Calculated properties

According to hybrid DFT (HSE06), In at the Ti position (5-fold site) in Ti₂HfGeO₈ (space group Cm, No. 8) (substitution level 1/6) has a calculated largest energy gap near the Fermi level of 2.934 eV, a calculated gap between the highest occupied and lowest unoccupied levels of 2.934 eV, a total spin magnetic moment of the cell of 1 μB and a maximum atom-resolved spin moment of 0.858 μB.
According to PBE0, a neutral vacant O site (site 1 of 3) in VHf₃O₈ (space group C2/m, No. 12) (36-site supercell) (remark: doubtful: the result may owe much to the strain of another method's geometry) has a calculated largest energy gap near the Fermi level of 1.550 eV and a calculated gap between the highest occupied and lowest unoccupied levels of 1.550 eV.
At the SevenNet-l3i5 (machine-learned potential) level, Y at the Sc position in CsCl-type AuSc (substitution level 1/16) shows a substitution energy of -0.08 eV.
According to DFT (LDA), PdNiCo₆ (space group Pmm2, No. 25) has a calculated band-gap energy of 0.00 eV.
According to hybrid DFT (HSE06), the (112̄0) surface of InAuZr (space group P6₃/mmc, No. 194) (film 9.6 angstroms in thickness) has a WF of 4.25 eV.
At the DFT-PBEsol level, N at the O position in CuK₄CsO₂Se (space group P4/mmm, No. 123) (substitution level 1/8) shows a total spin magnetic moment of the cell of 1 μB and a maximum atom-resolved spin moment of 0.382 μB.
At the r2SCAN+rVV10 level, the (010) surface of VNiGe (space group P21/m) (10.1 Å film) shows a WF of 4.72 eV.
According to DFT-PBEsol, SnV₄C₂Se (space group P6̄m2, No. 187) has a mean density of states in a window of roughly ±0.4 eV centred on E_F of 0.737 states/eV per atom.
At the HLE17 level, Al₈N₄As₃P (space group Cm, No. 8) shows a mean density of states in a window of roughly ±0.4 eV centred on E_F of 0.024 states/eV per atom.
According to DFT (LDA), a neutral vacant Ca site in Ni₃Ca₂P₄ (space group P4̄m2, No. 115) (36-atom supercell, elemental reference states) (remark: doubtful: it includes the strain energy of another functional's geometry) has a ΔE_f of 4.16 eV.
At the hybrid DFT (HSE06) level, Hg₃CdSTe₃ (space group Amm2, No. 38) shows an average volume per atom of 32.8 Å³/atom.
According to DFT-PBEsol, Ru₃V₃Nb₂ (space group Cmmm, No. 65) has a ΔE_f of -0.23 eV/atom.
At the r2SCAN+D3(BJ)-ATM+SOC level, RhMgRbCl₆ (space group P312, No. 149) shows a calculated smallest direct gap of 2.252 eV.
According to DFT-PBEsol, Al₂GaY₈ (space group P1̄, No. 2) has a mean density of states in a window of roughly ±0.4 eV centred on E_F of 1.051 states/eV per atom.
According to r2SCAN+D3(BJ)-ATM, a neutral vacant H site in CdCaPH (space group P6₃mc, No. 186) (32-atom supercell, elemental reference states) has a ΔE_f of 0.80 eV.
According to DFT (r2SCAN), substitutional Nb in face-centered cubic Pt (3.7% Nb-doped) has a mean density of states in a window of roughly ±0.4 eV centred on E_F of 1.246 states/eV per atom.